Crystal	Space group	Functional	Result
monoclinic KC3O4N3	P21/m, No. 11	r²SCAN	theoretical density 1.92 g/cm3; energy relative to the most stable decomposition products 505 meV per atom; crystal binding energy relative to isolated atoms 4.98 eV atom⁻¹
cubic zinc nickel sulfide ZnNi2S4	Fd-3m, No. 227	r²SCAN	net magnetic moment μ 0.29 μB per atom
triclinic Cd4Ag7LiSi4S16	P1, No. 1	r2SCANh	calculated band gap 2.32 eV
tetragonal Sc-Mg-Pd compound Sc3Mg3Pd2	P4/mmm, No. 123	r²SCAN	net magnetic moment μ 0.00 μB per atom
monoclinic Sc6SbS5(131) surface	C2/m, No. 12	r²SCAN	work function Φ 3.07 eV
tetragonal Cu2PS4(101) surface	I-42m, No. 121	r²SCAN	work function Φ 5.83 eV
rhombohedral Zr-Zn-Ga compound Zr2Zn3Ga	R-3m, No. 166	r²SCAN	incompressibility 117 GPa
Zr2CoP	P21/m	r2SCAN+rVV10	net magnetic moment μ 0.00 μB per atom